Simulation summary

When BaEr2S4 (Pnma) is calculated with DFT (r2SCAN), the distance to the next valence band is 0.00 eV.
When LaAl2Ge2 (I4/mmm) is calculated with DFT (r2SCAN), the electrons per atom (filled shells, Ge 4s) is 1.3, the band centre from the Fermi level (filled shells, Ge 4s) is -8.95 eV, the electrons per atom (filled shells, Ge 4p) is 2.9 and the band centre from the Fermi level (filled shells, Ge 4p) is -3.77 eV.
When Pa2ZnSi3 (P-6m2) is calculated with DFT (r2SCAN), the colour CIELAB (L*) is 75, the colour CIELAB (a*) is 0.00, the colour CIELAB (b*) is -2 and the colour CIELAB (C*) is 2.
When Y2Pd4GaAl3 (P-4m2) is calculated with DFT (r2SCAN), the formation energy is -0.9 eV/atom.
We ran DFT (r2SCAN) on CsH2PO2 (Pnma) and found that its nearest neighbours (H–P) is 1.42 Å, its nearest neighbours (P–O) is 1.50 Å and its nearest neighbours (Cs–O) is 3.04 Å.
When Ba3ScUS6 (R-3c) is calculated with r2SCAN+rVV10, the magnetisation is 0.12 T.
We ran DFT (r2SCAN) on Zr3Se (Pnma) and found that its mean Bader charge (Zr) is 0.56 e and its mean Bader charge (Se) is -1.68 e.
When Y2PTe (R3m) is calculated with r2SCAN+rVV10, the reflectance (450 nm) is 31 %, the reflectance (550 nm) is 32 %, the reflectance (633 nm) is 37 % and the reflectance (650 nm) is 36 %.
We ran r2SCAN+rVV10 on C2H14B2N2 (P21/c) and found that its elastic constant (C11) is 17.4 GPa, its elastic constant (C12) is 8.4 GPa, its elastic constant (C13) is 7.6 GPa, its elastic constant (C22) is 23.0 GPa, its elastic constant (C23) is 5.9 GPa and its elastic constant (C33) is 13.3 GPa.
We ran r2SCAN+U+rVV10 shifted to the HSE06 gap on TlMnBr4 (P-1) and found that its theoretical onset above band gap is 0.24 eV, its onset of direct absorption at 10 per μm is 1.64 eV, its direct absorption at 589 nm is 13 per μm and its efficiency of an ideal solar cell 0.5 μm thick by direct absorption is 24.7 %.
We ran r2SCAN+SOC on BaLaMnSnO6 (Cm) and found that its magnetic anisotropy constant is 0.81 MJ/m³, its magnetic anisotropy energy is 0.68 meV per magnetic atom, its magnetic anisotropy field is 5.8 T, its magnetic hardness parameter is 2.89, its bound on the energy product is 24 kJ/m³ and its spin magnetisation is 0.35 T.
When ordered V3W0.5Mo0.5 (Amm2) is calculated with DFT (r2SCAN), the mean Bader basin volume (V) is 12.0 Å³, the mean Bader basin volume (W) is 20.8 Å³ and the mean Bader basin volume (Mo) is 18.8 Å³.
We ran r2SCAN+rVV10 on Rb2KGaBi2 (Ibam) and found that its electron mass (along a) is 0.084 m_e, its electron mass (along c) is 0.094 m_e and its electron mass (along b) is 0.11 m_e.
We ran DFT (r2SCAN) on NbPd9Sn2 (P4/mmm) (remark: metallic, and in good metals electrons carry most of the heat) and found that its bulk over shear modulus is 2.59, its longitudinal sound speed is 4.89 km/s, its transverse sound speed is 2.47 km/s, its mean sound speed is 2.77 km/s, its Debye temperature is 328 K and its minimum lattice thermal conductivity is 0.87 W/(m K).
When Ti5Sb8 (I4122) is calculated with DFT (r2SCAN), the nearest neighbours (Ti–Sb) is 2.70 Å.
When ordered Mg1.5Zn0.5Au (P4/mmm) is calculated with DFT (r2SCAN), the plasma frequency is 7.79 eV, the rms Fermi velocity is 12.3 ×10⁵ m/s, the resistivity times mean free path is 10.3 ×10⁻¹⁶ Ω m², the lowest plasma frequency is 7.20 eV, the highest plasma frequency is 8.07 eV and the resistivity times mean free path along best axis is 9.81 ×10⁻¹⁶ Ω m².
We ran DFT (r2SCAN) on Zr2AgAu (P4mm) and found that its interband ε2 (0.5 eV) is 7.2, its interband ε2 (0.75 eV) is 7.5, its interband ε2 (1 eV) is 23, its interband ε2 (1.25 eV) is 30, its interband ε2 (1.5 eV) is 25 and its interband ε2 (2 eV) is 27.
When Mg3Pd4Ag (R-3m) is calculated with DFT (r2SCAN), the electrons per atom (filled shells, Pd 4d) is 9.6, the band centre from the Fermi level (filled shells, Pd 4d) is -3.05 eV, the electrons per atom (filled shells, Ag 4d) is 9.9 and the band centre from the Fermi level (filled shells, Ag 4d) is -4.80 eV.
We ran DFT (r2SCAN) on MnFeCo6 (Amm2) and found that its mean Bader basin volume (Mn) is 10.5 Å³, its mean Bader basin volume (Fe) is 10.9 Å³ and its mean Bader basin volume (Co) is 11.6 Å³.
We ran DFT (r2SCAN) on La2Co5Zn12 (R-3m) and found that its mean Bader basin volume (La) is 21.5 Å³, its mean Bader basin volume (Co) is 13.5 Å³ and its mean Bader basin volume (Zn) is 15.0 Å³.
When Sc4SbS3 (P63/mmc) is calculated with DFT (r2SCAN), the shear modulus is 57.1 GPa, the Young's modulus is 143 GPa, the Poisson ratio is 0.25, the density is 4.26 g/cm³, the hydrostatic bulk modulus is 94.5 GPa and the universal anisotropy index is 0.45.
When Sc11Pd4Ga9 (Cmmm) is calculated with DFT (r2SCAN), the net magnetic moment is 0.0 μB/atom.
We ran DFT (r2SCAN) on SrPt5Sb2 (Immm) and found that its plasma frequency is 3.63 eV, its rms Fermi velocity is 3.89 ×10⁵ m/s, its resistivity times mean free path is 16.3 ×10⁻¹⁶ Ω m², its lowest plasma frequency is 3.34 eV, its highest plasma frequency is 3.90 eV and its resistivity times mean free path along best axis is 14.6 ×10⁻¹⁶ Ω m².
When HfNbCAs (P-6m2) is calculated with DFT (r2SCAN), the unscreened plasma energy of free electrons is 2.24 eV, the least unscreened plasma energy over polarisations is 2.04 eV, the lowest plasmon is 20.94 eV, the plasmonic quality −ε1/ε2 at 633 nm is 0.04, the sunlight absorbed by an opaque piece is 46 % and the daylight through a 10 nm film is 28 %.
When Hf3Ni12Sn (P4/mmm) is calculated with DFT (r2SCAN), the nearest neighbours (Hf–Ni) is 2.60 Å, the nearest neighbours (Ni–Ni) is 2.60 Å and the nearest neighbours (Ni–Sn) is 2.61 Å.
We ran r2SCAN+rVV10 on AuAsTe (Pca21) and found that its theoretical least direct gap is 0.71 eV and its theoretical band gap with spin-orbit coupling is 0.50 eV.
When Ba3Bi2Te2S4 (R-3m) is calculated with r2SCAN+rVV10, the mean Bader basin volume (Ba) is 27.1 Å³, the mean Bader basin volume (Bi) is 26.6 Å³, the mean Bader basin volume (Te) is 42.5 Å³ and the mean Bader basin volume (S) is 34.0 Å³.
We ran DFT (r2SCAN) on Ca3Pd4Ge4 (I-43m) and found that its interband ε2 (3 eV) is 9.4 and its interband ε2 (5 eV) is 5.4.
When Ta2Nb2Mo3 (R-3m) is calculated with DFT (r2SCAN), the plasma frequency is 7.09 eV, the rms Fermi velocity is 6.37 ×10⁵ m/s, the resistivity times mean free path is 6.80 ×10⁻¹⁶ Ω m², the lowest plasma frequency is 6.95 eV, the highest plasma frequency is 7.37 eV and the resistivity times mean free path along best axis is 6.37 ×10⁻¹⁶ Ω m².
When La3MnAl3Sn2 (P-62m) is calculated with DFT (r2SCAN), the elastic constant (C11) is 94.7 GPa, the elastic constant (C12) is 37.9 GPa, the elastic constant (C13) is 48.0 GPa, the elastic constant (C33) is 128 GPa and the elastic constant (C44) is 66.5 GPa.
We ran r2SCAN+U shifted to the HSE06 gap on Co2FeGeO6 (R3) and found that its refractive index at long wavelengths is 2.27, its electronic permittivity is 5.14, its refractive index at 589 nm is 2.39, its birefringence at long wavelengths is 0.053, its birefringence at 589 nm is 0.061 and its Abbe number is 12.
When La2GaP (Cmcm) is calculated with r2SCAN+rVV10, the colour CIELAB (L*) is 69, the colour CIELAB (a*) is -4, the colour CIELAB (b*) is 2 and the colour CIELAB (C*) is 4.